Simulation summary

[PBEsol] K2NiBr5 [I4mm, #107]: lowest optical phonon frequency at Γ (imaginary shown as negative) = 26.24 cm-1
[r2SCAN] Sn2HfO4 [P42/mbc, #135]: V/N = 17.2 Å3/atom